Computed values

Crystal	Symmetry	Method	Remark	Result
WMo2Te6	P-6m2	r²SCAN+rVV10 shifted to the HSE06 gap	-	long-wavelength limit of the optical refractive index n∞ 3.76; electronic dielectric constant 14.1; RI at 589 nm 4.76; long-wavelength refractive-index anisotropy 0.826; Δn(589 nm) 1.429; E_onset (direct absorption, α = 1/μm) 1.44 eV
Y₂SnTe₄	No. 12	r²SCAN+rVV10 shifted to the HSE06 gap	-	refractive index (589 nm, nearly ⊥ ab plane) 3.86; nb(589 nm) 4.51; 589 nm refractive index along an indicatrix axis inclined at 9° to a 4.63
Rh₄ZnAl₅	No. 123	r²SCAN	-	N(EF) 0.30 per eV per atom
La₂Rh₄Bi₃Sb	No. 115	r²SCAN	-	average Bader charge of La 1.58 e; average Bader charge of Rh -0.79 e; average Bader charge of Bi 0.00 e; average Bader charge of Sb -0.01 e
Nb3InB2	P63/mmc	r²SCAN	-	heat of formation -0.54 eV atom⁻¹
TiNiAu2	Pmmn	r²SCAN	metallic, and in good metals electrons carry most of the heat	B/G ratio 3.23; longitudinal acoustic velocity 4.24 km/s; transverse wave speed cT 1.98 km/s; average speed of sound 2.23 km/s; ΘD 269 K; lower limit of lattice thermal conductivity 0.75 W m-1 K-1
BaMg₃Pt	No. 221	r²SCAN	-	optical reflectivity R at 450 nm 52 %; optical reflectivity R at 550 nm 47 %; optical reflectivity R at 633 nm 43 %; optical reflectivity R at 650 nm 42 %
perovskite-type GdRh₃B	-	r²SCAN	-	avg. Bader vol. (Gd) 15.1 Å^3; avg. Bader vol. (Rh) 17.3 Å^3; avg. Bader vol. (B) 6.7 Å^3
hexagonal Y₃Ge₅	No. 190	r²SCAN	-	K0 82 GPa
SrMn₂O₆	No. 162	r²SCAN+U	-	mean atomic volume 12.6 Å^3/atom
Mg₄Zn₃	No. 139	r²SCAN	-	N(EF) 0.30 per eV per atom
CsCl-type GdAl	Pm-3m	r²SCAN	-	maximum sphere-projected spin moment 7.28 μ_B